## Zr2N2O (space group I4/mmm)
DFT (r2SCAN) results
cell volume per atom: 17.8 A^3/atom

## VCu2Ni (space group I-4m2)
SevenNet-l3i5 (machine-learned potential) results
cell volume per atom: 11.8 A^3/atom

## RuRhNi2Cu8 (space group I4/mmm)
PET-OMat-S (machine-learned potential) results
cell volume per atom: 12.1 A^3/atom

## PtCoNi2Si2 (space group P4mm)
DFT (r2SCAN) results
cell volume per atom: 11.9 A^3/atom